Simulation summary

Within r2SCAN+D3(BJ), C5H6N2Se4 (P-1, No. 2) (P = 6 GPa) is found to have an electronic density of states near the Fermi level (within about 0.4 eV) of 0.067 states/eV per atom.